Formula & System & Theory & Remark & C_Q (e²qQ/h) of ¹¹⁵In [MHz] \\
\hline
underdense amorphous InGaZnO₄ of density 5.53 g/cm³ & In atom (bonded to 5 O; to 6 O without the defect; 2.52 Å from the defect) at an O vacancy (charge +2; the missing O was bonded to 2 In, 1 Ga and 1 Zn; nearest metals Zn at 2.2 Å, In at 2.5 Å, In at 2.6 Å, Ga at 3.0 Å and Ga at 3.3 Å) & LAK on r²SCAN geometries & such values missed their lab check, which had only other elements; a learned potential made the glass; includes a lasting rearrangement of the glass & 182 \\